First-principles data

## Mg3TeSe2 (space group Cc), V on Mg's site, site 4a at 0.03 0.41 0.02
r²SCAN+rVV10 with HSE06 band edges results
emission width at 300 K (electron capture at charge +1): 0.35 eV